{"formula": "Br6 Cs1 Tc1", "sg": "R-3m", "xc": "PET-MAD-S 1.6 (machine-learned potential)", "energy of formation [eV per atom]": -0.91}
{"formula": "As1 Ga1 In4 N4", "sg": "I-4m2", "xc": "PET-MAD-S 1.6 (machine-learned potential)", "energy of formation [eV per atom]": -0.13}
{"formula": "PtSeO4", "sg": "Cmcm", "xc": "DFT-HSE06", "energy of formation [eV per atom]": -0.46}
{"formula": "As1 Cl5 La2 Na2", "sg": "I4/mmm", "xc": "HSE06+D3(BJ)", "remark": "doubtful: it includes the strain energy of another functional's geometry", "energy of formation [eV per atom]": -2.01}
{"formula": "Cu3 Hf1 Zr2", "sg": "P4/mmm", "xc": "PET-OMat-S (machine-learned potential)", "energy of formation [eV per atom]": -0.12}
{"formula": "Cr1 In4 Mg1 Se8", "sg": "R3m", "xc": "DFT-HSE06", "remark": "doubtful: it includes the strain energy of another functional's geometry", "energy of formation [eV per atom]": -0.74}
{"formula": "Al1 Mg2 Zn1", "sg": "P4mm", "xc": "DFT (LDA)", "energy of formation [eV per atom]": 0.01}
{"formula": "Cd1 O2 S2 Sr2 Zn1", "sg": "P3m1", "xc": "DFT (LDA)", "energy of formation [eV per atom]": -2.03}
{"formula": "MgY2Cu2", "sg": "P4/mbm", "xc": "DFT-PBEsol", "energy of formation [eV per atom]": -0.23}
{"formula": "ordered In₀.₆₂₅Ga₀.₃₇₅As", "sg": "Pmm2", "case": "Pmm2 atomic arrangement with 38% mixed pairs", "xc": "DFT-PBEsol", "energy of formation [eV per atom]": -0.22}
{"formula": "LiNa2F4", "sg": "Fd-3m", "xc": "WC", "remark": "doubtful: it includes the strain energy of another functional's geometry", "energy of formation [eV per atom]": -2.22}
{"formula": "Ba1 Fe1 Hf1 La1 O6", "sg": "I-4", "xc": "DFT-r2SCAN", "remark": "not the ground state", "energy of formation [eV per atom]": -3.21}
{"formula": "yttrium orthoniobate", "sg": "P-4m2", "xc": "WC", "remark": "doubtful: it includes the strain energy of another functional's geometry", "energy of formation [eV per atom]": -3.13}
{"formula": "VIr2", "sg": "Cmcm", "xc": "DFT-HSE06", "remark": "doubtful: it includes the strain energy of another functional's geometry", "energy of formation [eV per atom]": -0.49}
{"formula": "Nb2 Se5", "sg": "Pmmn", "xc": "HSE06+D3(BJ)", "energy of formation [eV per atom]": -0.39}
{"formula": "Hg1 Mg1 Pd2 Sr1", "sg": "I-4m2", "xc": "DFT-r2SCAN", "energy of formation [eV per atom]": -0.56}